{"compound": "ZrNbAlC", "space_group": "P-3m1, No. 164", "system": "Si_Al, 1 of 8 replaced", "method": "HSE12", "density of states N(E) averaged over approximately E_F ± 0.4 eV [states/eV per atom]": 0.265}
{"compound": "PbCdSn2Te4", "space_group": "P-1", "system": "Bi substituting for Sn, 1 in 8", "method": "r²SCAN", "remark": "doubtful: the cells may differ in a second way, such as a distortion that only some of them made, so their differences needn't come from the stated change", "lattice parameter a [angstrom]": 4.471, "lattice constant b [angstrom]": 7.812, "lattice parameter c [angstrom]": 7.884, "average distance from the dopant site to its 6 nearest neighbors [angstrom]": 3.187, "lattice volume change on a per-atom basis [%]": 1.517}
{"compound": "Ca2S", "space_group": "R-3m", "system": "neutral S vacancy, 24-atom cell", "method": "GGA-PBEsol", "density of states N(E) averaged over approximately E_F ± 0.4 eV [states/eV per atom]": 0.593}
{"compound": "Ta4CN3", "space_group": "P-6m2, No. 187", "system": "As_N (site 1 of 2), 1 of 12 replaced", "method": "HSE", "density of states N(E) averaged over approximately E_F ± 0.4 eV [states/eV per atom]": 0.282}
{"compound": "C40 NbGe2", "system": "V_Ge⁰, supercell of 27 atoms, under germanium-rich conditions", "method": "r²SCAN", "defect formation energy [eV]": 1.55}
{"compound": "SmSeO3Cl (010) surface", "space_group": "Pnma, No. 62", "system": "d_slab = 7.1 Å", "method": "PBEsol+SOC", "maximum site-projected spin moment [Bohr magnetons]": 4.961, "maximum absolute local orbital moment [Bohr magnetons]": 1.857}
{"compound": "La4GeP2 (010) surface", "space_group": "Cmcm, No. 63", "system": "d_slab = 13.7 Å", "method": "LDA", "remark": "doubtful: it includes the strain energy of another functional's geometry", "surface energy per unit area [J/m²]": 1.28}
{"compound": "ScHf2NbO8", "space_group": "I-4, No. 82", "method": "DSH", "theoretical largest energy gap near the Fermi level [eV]": 5.731, "theoretical occupied-unoccupied gap [eV]": 5.731}